First-principles data

A (0 0 1)-oriented surface of Pb2NiTeO6 (space group #12) was studied in r²SCAN, where its surface energy equals 0.68 J/m2.